DFT results

ZrCdZn₂ [No. 216]
functional: HSE06
DOS within ~0.2 eV of E_F: 0.311 states/eV per atom
average band velocity magnitude at E_F: 5.806 10⁵ m/s

chalcopyrite cadmium germanium diarsenide, +3% uniaxial deformation along [110], cell otherwise fixed
functional: PBEsol
softest optical mode frequency at q = 0 (negative if unstable): 44.29 cm⁻¹